Calculated properties

orthorhombic LaAu2Zn5 intermetallic [Immm] / r²SCAN / mean Bader charge (La): 1.62 e / mean Bader charge (Au): -1.13 e / mean Bader charge (Zn): 0.13 e
monoclinic IrAsS4 [C2/m] / r2SCAN+rVV10 / mean Bader charge (Ir): 0.66 e / mean Bader charge (As): 1.06 e / mean Bader charge (S): -0.43 e
Ba2Pd6SnAs [R-3m] / r²SCAN / mean Bader charge (Ba): 1.35 e / mean Bader charge (Pd): -0.49 e / mean Bader charge (Sn): 0.40 e / mean Bader charge (As): -0.17 e
monoclinic CeTl2Br2Cl4 [C2/m] / r2SCAN+rVV10 / mean Bader charge (Tl): 0.77 e / mean Bader charge (Ce): 2.13 e / mean Bader charge (Br): -0.57 e / mean Bader charge (Cl): -0.63 e
Co5Ni5Pt2 [C2/m] / r²SCAN / mean Bader charge (Co): 0.27 e / mean Bader charge (Ni): -0.01 e / mean Bader charge (Pt): -0.64 e
tetragonal lanthanum nickel phosphide (La2Ni4P3) [I-4m2] / r²SCAN / mean Bader charge (La): 1.54 e / mean Bader charge (Ni): -0.09 e / mean Bader charge (P): -0.90 e
monoclinic lanthanum rhodium arsenide (LaRh2As2) [C2/m] / r²SCAN / mean Bader charge (La): 1.63 e / mean Bader charge (Rh): -0.49 e / mean Bader charge (As): -0.33 e
monoclinic ScYSi2O7 [C2] / r²SCAN / mean Bader charge (Y): 2.31 e / mean Bader charge (Sc): 2.18 e / mean Bader charge (Si): 3.33 e / mean Bader charge (O): -1.59 e
monoclinic Ca8PdAg2 intermetallic [C2/m] / r²SCAN / mean Bader charge (Ca): 1.12 e / mean Bader charge (Pd): -3.34 e / mean Bader charge (Ag): -2.83 e
orthorhombic Y3Ga5 intermetallic [Pnma] / r²SCAN / mean Bader charge (Y): 1.56 e / mean Bader charge (Ga): -0.94 e
rhombohedral actinium neptunium oxide (Ac6NpO12) [R-3] / r2SCAN+U / mean Bader charge (Ac): 2.26 e / mean Bader charge (Np): 2.79 e / mean Bader charge (O): -1.36 e
cubic RhCu7 intermetallic [Fm-3m] / r²SCAN / mean Bader charge (Rh): -0.45 e / mean Bader charge (Cu): 0.06 e
Mn5FeRh6 [Immm] / r²SCAN / mean Bader charge (Mn): 0.82 e / mean Bader charge (Fe): 0.70 e / mean Bader charge (Rh): -0.80 e
monoclinic lanthanum silver manganese oxide (La3AgMn4O12) [P2] / r2SCAN+U / mean Bader charge (Ag): 0.69 e / mean Bader charge (La): 2.17 e / mean Bader charge (Mn): 1.91 e / mean Bader charge (O): -1.24 e
orthorhombic cesium rubidium copper arsenide (CsRbCuAs) [Ama2] / r2SCAN+rVV10 / mean Bader charge (Cs): 0.67 e / mean Bader charge (Rb): 0.73 e / mean Bader charge (Cu): -0.14 e / mean Bader charge (As): -1.25 e
orthorhombic Ag4In2Ga5 intermetallic [Immm] / r²SCAN / mean Bader charge (Ag): -0.28 e / mean Bader charge (In): 0.36 e / mean Bader charge (Ga): 0.08 e